DFT results

crystal, system, functional, remark, result
Si32P4O74 model of phosphosilicate glass with one phosphorus atom per eight silicon atoms, "reaction P=O + H2 → P(H)-OH of one molecule with one P=O bond, at one 1.46 Å bond picked for a low transition state, with the attacked P bonded to 4 O, and the double bond's O to 1 P", r2SCAN+rVV10, "the glass is a bond-switching model; other bonds change too; the highest of 2 saddles; rough, as the saddle's unstable mode wasn't resolved", ΔE_ZPE at the TS (vs. free gas + empty glass) 0.27 eV
C on O's site with added F near the interface of amorphous Al2O3 on amorphous InGaZnO4, 1.2 Å into the amorphous InGaZnO4 from interface 1, HSE, one site in one model; includes a wider rearrangement of the stack; not checked against measurements, "Eb(F) at constant q = +4 (vs. free F atom, Eb > 0 means bound) 1.99 eV"